DFT results

| Crystal | Case | Method | Remark | Result |
|---|---|---|---|---|
| amorphous InGaZnO4 quenched at 270 K/ps | O atom (bonded to 1 Ga and 3 Zn; 3.84 Å from the defect) at interstitial H (charge -1; as H on metal; nearest metals In at 1.8 Å, Zn at 2.0 Å, Zn at 2.5 Å, Ga at 3.2 Å and Zn at 3.2 Å) | HSE06 on r2SCAN geometries | such values missed their lab check; a learned potential made the glass; usually not the lowest form at this charge; includes a lasting rearrangement of the glass | ¹⁷O quadrupolar coupling constant C_Q 2.46 MHz |
| a-InGaZnO (In:Ga:Zn = 1:1:2) | O atom (bonded to 1 In, 1 Ga and 1 Zn; 3.76 Å from the defect) at interstitial H (charge -1; as a hydroxyl; nearest metals In at 2.5 Å, In at 2.6 Å, In at 2.8 Å, Zn at 2.8 Å and Ga at 3.0 Å) | r²SCAN | such values missed their lab check; a learned potential made the glass; metals trap two of the electrons, and in HSE06 such forms are almost never as stable as charge +1; includes a lasting rearrangement of the glass | ¹⁷O quadrupolar coupling constant C_Q 4.33 MHz; electric field gradient asymmetry parameter 0.63 |